Simulation summary

Task: estimate the r2SCAN result for Ga on As's site near the interface of Al2O3 on cation-terminated In0.5Ga0.5As(001) (2.6 Å into the In0.5Ga0.5As from interface 1, the upper cation-terminated (001) face of In0.5Ga0.5As against Al2O3, at a site bonded to 2 Ga + 2 In) (remark: one site in one model; one charge is only metastable; includes a wider rearrangement of the stack; not converged with the cell's size; its depth differs with its charge; the same calculation in HSE06 missed its lab check).
Answer: ε(+2/+1) − E_VBM, In0.5Ga0.5As 0.35 eV and ε(+1/0) − E_VBM, In0.5Ga0.5As -0.25 eV